titanium trialuminide (TiAl3) (I4/mmm, no. 139), bound Br–vacancy pair, with the vacancy on the Al site,, lowest-energy Al site, Br coordinated by 4 Ti and 8 Al | r2SCAN | closest Br-Ti contact: 2.61 Å | closest Br-Al contact: 2.99 Å | Br–vacancy distance (vacancy on the nearest ideal Al site): 0.00 Å